First-principles data

formula; space group; system; functional; result
Au₅Cu₅Sn₂; #3; 1 + 1 superlattice; OFR2; DOS within ~0.4 eV of E_F 0.293 states/eV per atom
CaIrPtSi₂; #129; -; LDA; DOS within ~0.4 eV of E_F 0.367 states/eV per atom
Mo₃Nb₂Ta₄W₃; #166; 1 + 1 superlattice; GGA-PBEsol; "DOS within ~0.4 eV of E_F 0.733 states/eV per atom; Hill shear modulus 83.11 GPa; Hill Young's modulus E_H 223.8 GPa; stiffness matrix element C11 370.4 GPa; stiffness matrix element C12 198.9 GPa; stiffness matrix element C13 174.4 GPa"
AgGaPd₂; #123; -; GGA-PBEsol; DOS within ~0.4 eV of E_F 0.291 states/eV per atom
Ni₅Ti; #65; -; r2SCAN+rVV10; DOS within ~0.4 eV of E_F 1.041 states/eV per atom
AsHf₂Sc; #63; -; TPSS; DOS within ~0.4 eV of E_F 0.789 states/eV per atom
ordered Ba₀.₅Sr₀.₅Ag₂Al; #12; 2 + 2 superlattice; r²SCAN; DOS within ~0.4 eV of E_F 0.532 states/eV per atom
OTi₆; #162; -; GAM; DOS within ~0.4 eV of E_F 0.877 states/eV per atom
Ag₃InMg₂; #164; -; r2SCAN+SOC; DOS within ~0.4 eV of E_F 0.214 states/eV per atom
ordered Ba₀.₅Ca₀.₅Ag₂; #51; 2 + 2 superlattice; v2-sregTM; DOS within ~0.4 eV of E_F 0.452 states/eV per atom
Ta6AgAu; P4/mmm; 1 + 1 superlattice; HSE; DOS within ~0.4 eV of E_F 0.709 states/eV per atom
Bi₂Eu₂Sr; #164; -; r²SCAN; "DOS within ~0.4 eV of E_F 2.627 states/eV per atom; DOS spin polarization near E_F 99.39 %; maximum spin magnetic moment on a single atom 6.592 μ_B"